Calculated properties

Calculations on NaMgBi (space group F-43m, #216) with PET-OMAD-S+D3(BJ) (machine-learned potential) yield a bulk modulus B0 of 31 GPa.

Calculations on ordered Ca0.25Sr0.75S (space group P4/mmm, #123) (+1.5% biaxial strain in the (100) plane) with r²SCAN+D3(BJ)-ATM (remark: without LO-TO splitting) yield a highest optical phonon frequency at Γ of 274 cm-1.